Relaxed structures from a DFT study of CdTe (F-43m); in biaxial tension in (110)

They can include metastable forms, forms that only their symmetry keeps from distorting, and reference structures, such as a clean host or a free molecule. Many lattices were held, and may come from another functional.

The crystal (CdTe), relaxed in r2SCAN with its biaxial tensile strain held at 0.8% and its other strains free:
{"group": "Imm2", "cell": {"a": 4.601, "b": 4.671, "c": 6.606}, "sites": [["Cd", "2a", 0, 0, 0.9986], ["Te", "2b", 0, 0.5, 0.7514]]}

The crystal (CdTe), relaxed in r2SCAN with its biaxial tensile strain held at 2% and its other strains free:
{"group": "Imm2", "cell": {"a": 4.554, "b": 4.727, "c": 6.685}, "sites": [["Cd", "2a", 0, 0, 0.9966], ["Te", "2b", 0, 0.5, 0.7534]]}

The crystal (CdTe), relaxed in r2SCAN with its biaxial tensile strain held at 4% and its other strains free:
{"group": "Imm2", "cell": {"a": 4.485, "b": 4.819, "c": 6.816}, "sites": [["Cd", "2a", 0, 0, 0.994], ["Te", "2b", 0, 0.5, 0.756]]}

The crystal (CdTe), relaxed in r2SCAN with its biaxial tensile strain held at 6% and its other strains free:
{"group": "Imm2", "cell": {"a": 4.429, "b": 4.912, "c": 6.947}, "sites": [["Cd", "2a", 0, 0, 0.9923], ["Te", "2b", 0, 0.5, 0.7577]]}

The crystal (CdTe), relaxed in r2SCAN with its biaxial tensile strain held at 8% and its other strains free:
{"group": "Imm2", "cell": {"a": 4.384, "b": 5.005, "c": 7.078}, "sites": [["Cd", "2a", 0, 0, 0.9915], ["Te", "2b", 0, 0.5, 0.7585]]}

The crystal (CdTe), relaxed in r2SCAN with its biaxial tensile strain held at 10% and its other strains free:
{"group": "Imm2", "cell": {"a": 4.348, "b": 5.097, "c": 7.209}, "sites": [["Cd", "2a", 0, 0, 0.9914], ["Te", "2b", 0, 0.5, 0.7586]]}

The crystal (CdTe), relaxed in r2SCAN with its biaxial tensile strain held at 12% and its other strains free:
{"group": "Imm2", "cell": {"a": 4.324, "b": 5.19, "c": 7.34}, "sites": [["Cd", "2a", 0, 0, 0.9925], ["Te", "2b", 0, 0.5, 0.7575]]}

The crystal (CdTe), relaxed in r2SCAN with its biaxial tensile strain held at 14% and its other strains free:
{"group": "Imm2", "cell": {"a": 4.309, "b": 5.283, "c": 7.471}, "sites": [["Cd", "2a", 0, 0, 0.9945], ["Te", "2b", 0, 0.5, 0.7555]]}

The crystal (CdTe), relaxed in r2SCAN with its biaxial tensile strain held at 18% and its other strains free:
{"group": "Imm2", "cell": {"a": 4.317, "b": 5.468, "c": 7.733}, "sites": [["Cd", "2b", 0, 0.5, 0.0022], ["Te", "2a", 0, 0, 0.7478]]}

The crystal (CdTe), relaxed in r2SCAN with its biaxial tensile strain held at 16% and its other strains free:
{"group": "Imm2", "cell": {"a": 4.308, "b": 5.376, "c": 7.602}, "sites": [["Cd", "2a", 0, 0, 0.9979], ["Te", "2b", 0, 0.5, 0.7521]]}

The crystal (CdTe), relaxed in PBEsol with its biaxial tensile strain held at 0.8% and its other strains free:
{"group": "Imm2", "cell": {"a": 4.554, "b": 4.625, "c": 6.541}, "sites": [["Cd", "2b", 0, 0.5, 0.9985], ["Te", "2a", 0, 0, 0.7515]]}

The crystal (CdTe), relaxed in PBEsol with its biaxial tensile strain held at 2% and its other strains free:
{"group": "Imm2", "cell": {"a": 4.507, "b": 4.68, "c": 6.619}, "sites": [["Cd", "2a", 0, 0, 0.9965], ["Te", "2b", 0, 0.5, 0.7535]]}

The crystal (CdTe), relaxed in PBEsol with its biaxial tensile strain held at 4% and its other strains free:
{"group": "Imm2", "cell": {"a": 4.438, "b": 4.772, "c": 6.748}, "sites": [["Cd", "2a", 0, 0, 0.9938], ["Te", "2b", 0, 0.5, 0.7562]]}

The crystal (CdTe), relaxed in PBEsol with its biaxial tensile strain held at 6% and its other strains free:
{"group": "Imm2", "cell": {"a": 4.376, "b": 4.864, "c": 6.878}, "sites": [["Cd", "2a", 0, 0, 0.9918], ["Te", "2b", 0, 0.5, 0.7582]]}

The crystal (CdTe), relaxed in PBEsol with its biaxial tensile strain held at 8% and its other strains free:
{"group": "Imm2", "cell": {"a": 4.329, "b": 4.955, "c": 7.008}, "sites": [["Cd", "2a", 0, 0, 0.9907], ["Te", "2b", 0, 0.5, 0.7593]]}

The crystal (CdTe), relaxed in PBEsol with its biaxial tensile strain held at 10% and its other strains free:
{"group": "Imm2", "cell": {"a": 4.289, "b": 5.047, "c": 7.138}, "sites": [["Cd", "2a", 0, 0, 0.9902], ["Te", "2b", 0, 0.5, 0.7598]]}

The crystal (CdTe), relaxed in PBEsol with its biaxial tensile strain held at 12% and its other strains free:
{"group": "Imm2", "cell": {"a": 4.26, "b": 5.139, "c": 7.268}, "sites": [["Cd", "2a", 0, 0, 0.9908], ["Te", "2b", 0, 0.5, 0.7592]]}

The crystal (CdTe), relaxed in PBEsol with its biaxial tensile strain held at 14% and its other strains free:
{"group": "Imm2", "cell": {"a": 4.24, "b": 5.231, "c": 7.397}, "sites": [["Cd", "2a", 0, 0, 0.9921], ["Te", "2b", 0, 0.5, 0.7579]]}

The crystal (CdTe), relaxed in PBEsol with its biaxial tensile strain held at 18% and its other strains free:
{"group": "Imm2", "cell": {"a": 4.233, "b": 5.414, "c": 7.657}, "sites": [["Cd", "2a", 0, 0, 0.9978], ["Te", "2b", 0, 0.5, 0.7522]]}

The crystal (CdTe), relaxed in PBEsol with its biaxial tensile strain held at 20% and its other strains free:
{"group": "Imm2", "cell": {"a": 4.252, "b": 5.506, "c": 7.787}, "sites": [["Cd", "2b", 0, 0.5, 0.0027], ["Te", "2a", 0, 0, 0.7473]]}

The crystal (CdTe), relaxed in PBEsol with its biaxial tensile strain held at 16% and its other strains free:
{"group": "Imm2", "cell": {"a": 4.233, "b": 5.322, "c": 7.527}, "sites": [["Cd", "2b", 0, 0.5, 0.9946], ["Te", "2a", 0, 0, 0.7554]]}

The crystal (CdTe), relaxed in RPBE with its biaxial tensile strain held at 0.8% and its other strains free:
{"group": "Imm2", "cell": {"a": 4.72, "b": 4.787, "c": 6.771}, "sites": [["Cd", "2a", 0, 0, 0.999], ["Te", "2b", 0, 0.5, 0.751]]}

The crystal (CdTe), relaxed in RPBE with its biaxial tensile strain held at 2% and its other strains free:
{"group": "Imm2", "cell": {"a": 4.679, "b": 4.844, "c": 6.851}, "sites": [["Cd", "2b", 0, 0.5, 0.9974], ["Te", "2a", 0, 0, 0.7526]]}

The crystal (CdTe), relaxed in RPBE with its biaxial tensile strain held at 4% and its other strains free:
{"group": "Imm2", "cell": {"a": 4.62, "b": 4.939, "c": 6.985}, "sites": [["Cd", "2a", 0, 0, 0.9956], ["Te", "2b", 0, 0.5, 0.7544]]}

The crystal (CdTe), relaxed in RPBE with its biaxial tensile strain held at 6% and its other strains free:
{"group": "Imm2", "cell": {"a": 4.57, "b": 5.034, "c": 7.12}, "sites": [["Cd", "2a", 0, 0, 0.9947], ["Te", "2b", 0, 0.5, 0.7553]]}

The crystal (CdTe), relaxed in RPBE with its biaxial tensile strain held at 8% and its other strains free:
{"group": "Imm2", "cell": {"a": 4.531, "b": 5.129, "c": 7.254}, "sites": [["Cd", "2a", 0, 0, 0.9945], ["Te", "2b", 0, 0.5, 0.7555]]}

The crystal (CdTe), relaxed in RPBE with its biaxial tensile strain held at 10% and its other strains free:
{"group": "Imm2", "cell": {"a": 4.504, "b": 5.224, "c": 7.388}, "sites": [["Cd", "2a", 0, 0, 0.9954], ["Te", "2b", 0, 0.5, 0.7546]]}

The crystal (CdTe), relaxed in RPBE with its biaxial tensile strain held at 12% and its other strains free:
{"group": "Imm2", "cell": {"a": 4.486, "b": 5.319, "c": 7.523}, "sites": [["Cd", "2b", 0, 0.5, 0.9975], ["Te", "2a", 0, 0, 0.7525]]}

The crystal (CdTe), relaxed in RPBE with its biaxial tensile strain held at 16% and its other strains free:
{"group": "Imm2", "cell": {"a": 4.492, "b": 5.509, "c": 7.791}, "sites": [["Cd", "2a", 0, 0, 0.0055], ["Te", "2b", 0, 0.5, 0.7445]]}

The crystal (CdTe), relaxed in RPBE with its biaxial tensile strain held at 15% and its other strains free:
{"group": "Imm2", "cell": {"a": 4.486, "b": 5.462, "c": 7.724}, "sites": [["Cd", "2b", 0, 0.5, 0.003], ["Te", "2a", 0, 0, 0.747]]}

The crystal (CdTe), relaxed in RPBE with its biaxial tensile strain held at 14% and its other strains free:
{"group": "Imm2", "cell": {"a": 4.483, "b": 5.414, "c": 7.657}, "sites": [["Cd", "2a", 0, 0, 0.001], ["Te", "2b", 0, 0.5, 0.749]]}
